Computed values

HSE12s run on Sn4Se3Te, nanosheet (remark: doubtful) finished: electron band mass = 0.16 m0